| crystal | space group | case | method | remark | result |
|---|---|---|---|---|---|
| Sr3Ir intermetallic | Cmcm, No. 63 | - | optB86b-vdW | - | density ρ 5.42 g/cm3; energy relative to the most stable decomposition products 2 meV atom⁻¹; DOS at the Fermi level 0.62 per eV per atom |
| CuIn2PS2 | I-4m2, No. 119 | - | r2SCAN meta-GGA | - | r2SCAN electronic dielectric constant 9.87 |
| LiCa7V8O16 | C2/m | (010) surface | r2SCAN meta-GGA | - | work function 1.91 eV |
| Sc3TiO6 (scandium titanium oxide) | R-3, No. 148 | - | r²SCAN+rVV10 | - | volume 11.6 Å³ per atom |
| Ga4As3P | P-43m | - | r2SCAN meta-GGA | - | density ρ 5.03 g/cm3; energy relative to the most stable decomposition products 5 meV atom⁻¹; cohesive energy per atom 3.39 eV atom⁻¹ |
| η2-CuAl | C2/m | (010) surface | GGA-PBEsol | - | work function 4.72 eV |
| Zr2RuRh | Fm-3m | - | r2SCAN meta-GGA | - | volume 17.5 Å³ per atom |
| YRhCd2 intermetallic | Cmcm, No. 63 | (130) surface | r2SCAN meta-GGA | - | γ_surf 1.05 J m-2 |
| ThCr2Si2-type LaCo2Si2 | I4/mmm | - | r2SCAN meta-GGA | - | density ρ 6.40 g/cm3; energy relative to the most stable decomposition products -67 meV atom⁻¹; cohesive energy per atom 5.20 eV atom⁻¹; DOS at the Fermi level 0.58 per eV per atom |
| CaCu12 intermetallic | I4/mmm, No. 139 | - | r2SCAN meta-GGA | - | total magnetic moment per atom 0.00 μB/atom |
| ordered Mg2Ge0.0625Si0.9375 | Im-3m, No. 229 | element: Ge | r²SCAN, harmonic | - | RMS displacement of Ge along one axis at 298 K (r2SCAN) 0.082 Å |
| ZnSO4 | I-4, No. 82 | (001) surface | r²SCAN+rVV10 | - | γ_surf 0.72 J m-2 |
| NaC3ON3 | Pbca, No. 61 | - | r²SCAN+rVV10 | - | shear modulus μ 5 GPa; elastic modulus 13 GPa |
| Sr4SnO6 (strontium tin oxide) | R-3c, No. 167 | - | HSE06 hybrid DFT | - | computed minimum direct energy gap 4.72 eV |
| WNiP2 | P63/mmc | (0001) surface | learned potential, on a structure that it relaxed and DFT didn't | - | MLIP adsorption energy of CO at the MLIP-relaxed geometry, without DFT relaxation -1.77 eV |
| Pd7Au5 intermetallic | C2/m, No. 12 | - | r2SCAN meta-GGA | - | bulk modulus B0 171 GPa |
| La6Pt2N (lanthanum platinum nitride) | P21/c, No. 14 | (011) surface | r2SCAN meta-GGA | - | γ_surf 0.86 J m-2 |
| Ti2VO4 (titanium vanadium oxide) | P4322, No. 95 | - | r²SCAN+U | - | density ρ 4.42 g/cm3; energy relative to the most stable decomposition products 55 meV atom⁻¹ |
| Sc3TiN4 (scandium titanium nitride) | R-3m, No. 166 | - | r²SCAN+rVV10 | - | total magnetic moment per atom 0.00 μB/atom |
| Tm2Co3Os intermetallic | P63/mmc, No. 194 | - | revTPSS | - | heat of formation -0.25 eV atom⁻¹ |
| Cu2MgGeSe4 | I-42m, No. 121 | - | HSE06+D3 | - | total magnetic moment per atom 0.00 μB/atom |
| Bi4Te3S3 | R3m | - | a fit to the RPA's screening (on r²SCAN's bands) | - | reciprocal screening length 1.18 Å⁻¹ |
| Ni7PtSi8 (nickel platinum silicide) | P-1, No. 2 | isolated Sb solute atom | r2SCAN meta-GGA | - | dissolution energy of antimony 1.13 eV; dissolution energy of antimony at saturation 1.38 eV; volume change per Sb solute atom 9.5 Å³; solution enthalpy difference (at saturation minus from the element) 0.25 eV |
| beta-As2Te3 | R-3m | - | r²SCAN+D4 | - | shear modulus μ 21 GPa; elastic modulus 52 GPa |
| ZrTi3As4 | P3m1 | (10-11) surface | r2SCAN meta-GGA | - | γ_surf 1.30 J m-2 |
| kesterite-type Cu2ZnSnS4 | - | (112) surface | r²SCAN+rVV10 | may be polar | γ_surf 0.67 J m-2 |
| Sr7CaMn4Fe4O24 | R3m, No. 160 | - | r2SCAN meta-GGA | - | heat of formation -2.43 eV atom⁻¹ |
| Pt4Te3Cl4 | P-1, No. 2 | - | HSE06+D3 | - | computed minimum direct energy gap 1.26 eV; computed energy gap including spin-orbit interaction 1.00 eV; density ρ 8.27 g/cm3; energy relative to the most stable decomposition products 72 meV atom⁻¹ |
| Na6ZnZr3Si2O8(PO4)4 | P1, No. 1 | - | r²SCAN+rVV10 | - | total magnetic moment per atom 0.00 μB/atom |
| WNi intermetallic | P21/m, No. 11 | - | r2SCAN meta-GGA | - | density ρ 15.43 g/cm3; energy relative to the most stable decomposition products 107 meV atom⁻¹; cohesive energy per atom 6.25 eV atom⁻¹; DOS at the Fermi level 0.84 per eV per atom |
| Ag3CuCl4 (silver copper chloride) | Pmn21, No. 31 | - | r2SCAN meta-GGA | - | volume 23.3 Å³ per atom |
| D019 MoRh3 | P63/mmc | (0001) surface | r2SCAN meta-GGA | - | γ_surf 2.54 J m-2 |